formula, case, theory, remark, result
W(110) (clean surface), "reaction C4H11Si* → C4H9* + H2Si* at a full inhibitor layer of butylsilane (bound by SiH3(nBu) → SiC4H11* + ½ H2; 4.7 per nm²), 1.48 nm² of surface per supercell", transition-state theory on r²SCAN+rVV10, this method missed its lab check on layers' densities and losses; a higher saddle may lie on the way; the products may lie far above their lowest places; with estimated vibrations, "log10 kr (reverse reaction, kr in s⁻¹) at 250 °C 9.0"
OH-terminated amorphous HfO2 (6.7 OH nm⁻²), "reaction O-H* + HfCp(NMe2)3 → O-Hf(C5H5)(NMe2)2* + HNMe2 (HfCp(NMe2)3 = (cyclopentadienyl)tris(dimethylamido)hafnium) at a full inhibitor layer of 1,3-dimethylimidazol-2-ylidene (bound by IMe + H* → C5H9N2*; 0.8 per nm²), A = 1.19 nm², P = 10 Pa", transition-state theory on ωB97M-V//r²SCAN+rVV10, "not checked against measurements; from a constrained structure, not a true saddle; one patch of a glass that a learned potential made; the rate leaves out the wait in a deeper state, so may be far too fast; the top may be a constrained point on the way into the layer; with estimated vibrations", "log10 kr (reverse reaction, kr in s⁻¹) at 250 °C -2.0; decadic logarithm of the reaction probability per incident molecule at 250 °C -0.9"
clean TiN(100) surface, "reaction [C6H6N]* + WCl5 → Cl* + [C6H6N]WCl4 at a full inhibitor layer of aniline (bound by aniline → C6H6N* + ½ H2; 4.5 per nm²), A = 1.78 nm², P = 10 Pa", transition-state theory on rev-vdW-DF2//r²SCAN+rVV10, "not checked against measurements; from a constrained structure, not a true saddle; in the adsorbed product the ligand only bridges to the surface; the top may be a constrained point on the way into the layer; with estimated vibrations", "log10 kr (reverse reaction, kr in s⁻¹) at 400 °C -7.3"
Ru(0001) surface with a full monolayer of hydrogen adsorbed at fcc sites, "reaction MoF6 → MoF5* + F*, A = 1.01 nm², P = 10 Pa", transition-state theory on optB88-vdW//r²SCAN+rVV10, r2SCAN+rVV10 missed its lab check on sticking probabilities; another reaction may be faster; the saddle may be that of another motion, "log10 kr (reverse reaction, kr in s⁻¹) at 250 °C 12.3"